Q: What does DFT (LDA) give for monoclinic RuVTe3 in #11 (compare: mixture)?
A: The volume in LDA is 23.58 Å³ per atom, the formation energy in LDA is -0.184 eV per atom and the largest moment on an atom in LDA is 0.00 μB.

Task: estimate the DFT (r2SCAN) result for rhombohedral Sc3SbSe2 in #166.
Answer: formation energy -1.56 eV per atom

Task: estimate the DFT (r2SCAN) result for triclinic Co3Ni9P4 in #1.
Answer: volume 10.7 Å³ per atom

Task: estimate the DFT (r2SCAN) result for a (2 1 0)-oriented surface of orthorhombic TbRhAs in #62.
Answer: surface energy 1.12 J/m²